Q: What does DFT (LDA) give for rhombohedral Ga3Al2N4As (space group R3m, rhombohedral)?
A: The formation energy is -0.85 eV per atom.

Task: estimate the revPBE result for cubic HfO2 (space group Fm-3m).
Answer: formation energy -3.29 eV per atom
As measured, HfO2 (phase not stated) has a formation enthalpy of -1147.7 kJ/mol, or -3.965 eV/atom.

Q: What does DFT-PBE give for monoclinic ordered In0.5Ga0.5As (space group Cm, monoclinic) (ordering with Cm symmetry, 44% of pairs unlike)?
A: The formation energy is -0.28 eV per atom.

Q: What does PET-MAD-S 1.6 (machine-learned potential) give for a 2D sheet of LuTaS2Se2?
A: The formation energy is -1.43 eV per atom.

Task: estimate the DFT-r2SCAN result for trigonal VSeTe (space group P-3m1, trigonal) (ordering with P-3m1 symmetry, 25% of pairs unlike) (remark: doubtful: it includes the strain energy of another functional's geometry).
Answer: formation energy -0.60 eV per atom

Q: What does DFT-r2SCAN give for trigonal NbPI (space group P3m1, trigonal) (remark: doubtful: it includes the strain energy of another functional's geometry)?
A: The formation energy is -0.32 eV per atom.

Q: What does DFT-PBEsol give for trigonal ordered Ga0.5In0.5As0.5Sb0.5 (space group P3m1, trigonal)?
A: The formation energy is -0.15 eV per atom.

Task: estimate the DFT-r2SCAN result for tetragonal ordered In0.5Ga0.5Se0.5Te0.5 (space group P4/mmm, tetragonal).
Answer: formation energy -0.34 eV per atom

Task: estimate the MACE-MPA-0 (machine-learned potential) result for Ag2SiTe3 (space group Cc).
Answer: formation energy -0.10 eV per atom

Q: What does DFT-PBE give for monoclinic YNbO4 (space group P2_1/c, monoclinic)?
A: The formation energy is -3.11 eV per atom.

Task: estimate the DFT-r2SCAN result for α-WO3 (space group P4/ncc, tetragonal) (remark: doubtful: it includes the strain energy of another functional's geometry).
Answer: formation energy -2.30 eV per atom
In the lab, WO3 (monoclinic, P21/c) shows a formation enthalpy of -842.7 kJ/mol (298 K).

Task: estimate the DFT (LDA) result for cubic Y4PSe3 (space group Pm-3m, cubic).
Answer: formation energy -1.91 eV per atom